Simulation summary

| crystal | space group | case | functional | remark | result |
|---|---|---|---|---|---|
| CsGaS₂-mC16(001) | - | d_slab = 13.8 Å | PBE+D3(BJ) | doubtful: it includes the strain energy of another functional's geometry | E_surf 0.48 J/m^2 |
| BiVO₄ (bismuth vanadium oxide) | P4/nbm, no. 125 | (100) facet, d_slab = 11.2 Å | r²SCAN+rVV10 | - | theoretical minimum direct band gap 1.995 eV |
| ordered In₀.₅Ga₀.₅P(112̄0) | P3m1, no. 156 | d_slab = 10.0 Å | HSE06@PBE | - | ionization potential 5.69 eV |
| CaLaCu₄Ge₄ (calcium lanthanum copper germanide) | C2/m, no. 12 | - | DFT-PBE | - | DOS within ~0.2 eV of E_F 0.336 states/eV per atom |
| intermetallic Ta₂WMoAl₁₂ | Pmmm, no. 47 | neutral interstitial O, 32-site supercell, all Δμ = 0 relative to the elemental phases | DFT-PBEsol | - | formation energy E_f -1.60 eV |
| PbCl₂ (lead chloride) | Fm3̄m, no. 225 | neutral Cl vacancy, supercell size: 24 atoms | DFT-r2SCAN | - | avg. 1NN radial relaxation around the defect (+ outward, − inward) -0.009 Å; maximum change in position of a host atom 0.040 Å |
| intermetallic AgLi₅AlSn | R3m, no. 160 | Mg dopant on an Ag site, 1 out of 4 | DFT-PBEsol | - | unit cell dimension a 4.586 Å; c-axis length 22.53 Å; average distance from the impurity site to the 14 nearest atoms 3.039 Å; change in average atomic volume 1.787 % |
| Pb₃CdS₄ (lead cadmium sulfide) | R3̄m, no. 166 | - | PET-OMat-S (machine-learned potential) | without LO-TO splitting | maximum zone-center phonon frequency (no LO-TO splitting) 236 cm⁻¹ |